Calculated properties

MACE-MPA-0 (machine-learned potential) gives Cu6In3AlGa2O12 (space group P-31m) an energy of formation of -1.43 eV/atom.

DFT-LDA gives a sheet of MoSeTe (space group R3m) (1 layer) a cleavage energy of 0.26 J/m2.